Simulation summary

1. α-cristobalite SiO<sub>2</sub>(101) surface with 4.9 single silanol groups per nm², band of the Si-O stretch of OH bonded to Si (mixed with the bend of OH bonded to Si; motion of the slab's own bonds; 8 modes per cell) at the reacting site before the step O-H* + SiMe3Cl → O-SiMe2Cl* + CH4, 1.6 nm² cell: rev-vdW-DF2 (remark: not checked against measurements) infrared intensity (per cell, field normal to the surface) 530 km/mol